When tetrakis(tert-butoxo)hafnium adsorbed on bare a-HfO₂ (A = 1.19 nm², P = 10 Pa) is calculated with transition-state theory on rev-vdW-DF2//r²SCAN+rVV10 (remark: this method missed its lab check on desorption; crowded by its periodic images; one patch of a glass that a learned potential made), the log10 of the equilibrium fractional coverage by the intact molecule, ignoring reactions (250 °C) is 0.0.
When MoO2Cl2 adsorbed on a full inhibitor layer of benzoic acid (bound by PhCOOH + OH* → C7H5O2* + H2O; 3.4 per nm²), less one molecule per cell, on amorphous SiO2 with 4.1 OH per nm² (1.45 nm² cell, gas at 10 Pa) is calculated with transition-state theory on HSE06-D3(BJ)//r²SCAN+rVV10 (remark: not checked against measurements; one patch of a glass that a learned potential made; the slab has a lower form; with estimated vibrations), the log10 of the equilibrium fractional coverage by the intact molecule, ignoring reactions (400 °C) is -6.3.
We ran transition-state theory on rev-vdW-DF2//r²SCAN+rVV10 on tetrakis(dimethylamido)hafnium adsorbed on a full inhibitor layer of (dimethylamino)dimethyl(octyl)silane (bound by SiMe2(nOct)(NMe2) → SiC11H26N* + CH3*; 1.3 per nm²) on bare W(110) slab (A = 1.48 nm², P = 10 Pa) (remark: not checked against measurements; its electronic state is in doubt; with estimated vibrations) and found that its log10 of the equilibrium fractional coverage by the intact molecule, ignoring reactions (250 °C) is -9.4.
When H2 adsorbed on TiN(111), with a full layer of O in the places of the next N, and H on one O in three, carrying the product of O-H* + Mo(MeCp)(CO)2(NO) → O-Mo(CO)2(NO)* + MeCpH (A = 0.93 nm², P = 10 Pa) is calculated with transition-state theory on rev-vdW-DF2//r²SCAN+rVV10 (remark: not checked against measurements), the log10 of the equilibrium fractional coverage by the intact molecule, ignoring reactions (250 °C) is -7.6.